First-principles data

S at the symmetric Σ9 (114)[1-10] tilt GB in W (bcc), 1.17 solute atoms per nm²; GGA-PBEsol (remark: the same calculation in r2SCAN missed its lab check); energy change on moving the solute from its most stable bulk W site to the most stable segregation site (negative if bound): -3.29 eV